First-principles data

In-Ga-Zn oxide (amorphous, 2:1:1 metal atomic ratio), Zn atom (bonded to 4 O; 3.81 Å from the defect) at an O vacancy (charge 0; the missing O was bonded to 3 In and 1 Zn; nearest metals Zn at 1.5 Å, In at 2.1 Å, In at 2.1 Å, In at 2.6 Å and In at 3.5 Å) by LAK on r2SCAN geometries (remark: such values missed their lab check; a learned potential made the glass; it may ionize in a larger cell) → nuclear quadrupole coupling constant C_Q of ⁶⁷Zn 21.2 MHz
In-Ga-Zn oxide (amorphous, 1:3:6 metal atomic ratio), Zn atom (bonded to 5 O at 1.90 to 2.32 Å), sample 7, generated by quenching, no defect introduced by r²SCAN (remark: such values missed their lab check; a learned potential made the glass; the sign means little, as η is near 1) → nuclear quadrupole coupling constant C_Q of ⁶⁷Zn -13.7 MHz, electric field gradient asymmetry parameter 0.91
In-Ga-Zn oxide (amorphous, 3:1:1 metal atomic ratio), Zn atom (bonded to 4 O; 2.81 Å from the defect) at interstitial H (charge +1; as a hydroxyl; nearest metals Ga at 2.4 Å, In at 2.6 Å, In at 2.7 Å, Zn at 2.8 Å and In at 3.0 Å) by LAK on r2SCAN geometries (remark: such values missed their lab check; a learned potential made the glass) → nuclear quadrupole coupling constant C_Q of ⁶⁷Zn 12.1 MHz
amorphous InZnO_x (In/Zn = 5/1), Zn atom (bonded to 4 O; 3.82 Å from the defect) at interstitial H (charge -1; as H on metal; nearest metals Zn at 1.7 Å, In at 1.9 Å, In at 2.3 Å, In at 3.1 Å and In at 3.4 Å) by HSE06 on r2SCAN geometries (remark: such values missed their lab check; a learned potential made the glass; usually not the lowest form at this charge) → nuclear quadrupole coupling constant C_Q of ⁶⁷Zn 21.2 MHz
amorphous In-Ga-Zn oxide (In:Ga:Zn = 1:4:1), Zn atom (neighbours O at 1.92, 2.00, 2.05 and 2.07 Å; nearest metal Ga at 2.95 Å; 2.9 Å from the defect) at interstitial H (charge +1; as a hydroxyl; nearest metals Zn at 2.5 Å, Ga at 2.6 Å, In at 2.6 Å, Ga at 2.8 Å and Ga at 2.8 Å) by HSE06 on r2SCAN geometries (remark: such values missed their lab check; a learned potential made the glass; includes a lasting rearrangement of the glass; the sign means little, as η is near 1) → nuclear quadrupole coupling constant C_Q of ⁶⁷Zn -25.0 MHz, electric field gradient asymmetry parameter 0.86
amorphous Ga-Zn oxide (Ga:Zn = 2:1), Zn atom (bonded to 4 O; 2.81 Å from the defect) at an O vacancy holding two H (charge +2; as one H on metal and a hydroxyl; the missing O was bonded to 2 Ga and 2 Zn; nearest metals Ga at 1.7 Å, Ga at 2.3 Å, Zn at 2.4 Å, Zn at 2.5 Å and Ga at 3.5 Å) by LAK on r2SCAN geometries (remark: such values missed their lab check; a learned potential made the glass) → nuclear quadrupole coupling constant C_Q of ⁶⁷Zn -22.0 MHz
amorphous InZnO_x (In/Zn = 1/5), Zn atom (bonded to 4 O at 1.88 to 2.12 Å), sample 3, generated by quenching, no defect introduced by r²SCAN (remark: such values missed their lab check; a learned potential made the glass) → nuclear quadrupole coupling constant C_Q of ⁶⁷Zn 39.1 MHz, electric field gradient asymmetry parameter 0.81
amorphous InZnO_x (In/Zn = 2/1), Zn atom (bonded to 4 O; 2.46 Å from the defect) at interstitial H (charge -1; as a hydroxyl; nearest metals Zn at 2.5 Å, In at 2.5 Å, Zn at 2.5 Å, In at 2.9 Å and Zn at 3.1 Å) by HSE06 on r2SCAN geometries (remark: such values missed their lab check; a learned potential made the glass; it may ionize in a larger cell; metals trap two of the electrons, and in HSE06 such forms are almost never as stable as charge +1) → nuclear quadrupole coupling constant C_Q of ⁶⁷Zn 16.1 MHz
In-Ga-Zn oxide (amorphous, 2:1:3 metal atomic ratio), Zn atom (bonded to 4 O; to 5 O without the defect; 3.64 Å from the defect) at interstitial H (charge -1; as H on metal; nearest metals Zn at 1.7 Å, Zn at 1.8 Å, Zn at 1.9 Å, Ga at 3.5 Å and In at 3.5 Å) by LAK on r2SCAN geometries (remark: such values missed their lab check; a learned potential made the glass; usually not the lowest form at this charge; includes a lasting rearrangement of the glass) → nuclear quadrupole coupling constant C_Q of ⁶⁷Zn -22.1 MHz
amorphous InZnO_x (In/Zn = 1/3), Zn atom (bonded to 3 O; 3.85 Å from the defect) at interstitial H (charge -1; as H on metal; nearest metals Zn at 1.6 Å, In at 1.9 Å, Zn at 2.4 Å, Zn at 3.1 Å and Zn at 3.4 Å) by r²SCAN (remark: such values missed their lab check; a learned potential made the glass; usually not the lowest form at this charge) → nuclear quadrupole coupling constant C_Q of ⁶⁷Zn 44.4 MHz, electric field gradient asymmetry parameter 0.65
amorphous InZnO_x (In/Zn = 1/1), Zn atom (bonded to 4 O at 1.92 to 2.07 Å), sample 5, generated by quenching, no defect introduced by r²SCAN (remark: such values missed their lab check; a learned potential made the glass; the sign means little, as η is near 1) → nuclear quadrupole coupling constant C_Q of ⁶⁷Zn -17.9 MHz, electric field gradient asymmetry parameter 0.98
amorphous GaZnO_x (Ga/Zn = 1/5), Zn atom (with a share of the trapped electrons; neighbours O at 1.92, 1.94 and 2.01 Å; nearest metal Zn at 2.47 Å; 4.43 Å from the defect) at interstitial H (charge -1; as a hydroxyl; nearest metals Ga at 2.2 Å, Ga at 2.5 Å, Zn at 2.6 Å, Zn at 2.6 Å and Zn at 2.9 Å) by r²SCAN (remark: such values missed their lab check; a learned potential made the glass; it may ionize in a larger cell; metals trap two of the electrons, and in HSE06 such forms are almost never as stable as charge +1) → nuclear quadrupole coupling constant C_Q of ⁶⁷Zn -22.8 MHz, electric field gradient asymmetry parameter 0.78